Computed values

We ran B3LYP-D4/C-PCM with 12 explicit outer waters on [Fe(C2H6O2)(H2O)4]³⁺(aq) (octahedral, sextet, ligand bound by 2 alcohol OH, protonated at coordinated alcohol O ×2; ligand, in any protonation state: ethylene glycol) and found that its mean bond length from Fe to the ligand's alcohol OH is 2.074 Å, its average iron–water bond length is 2.021 Å, its total number of HBs donated to the outer solvating waters is 10 and its number of hydrogen bonds accepted from outer-sphere water molecules is 2.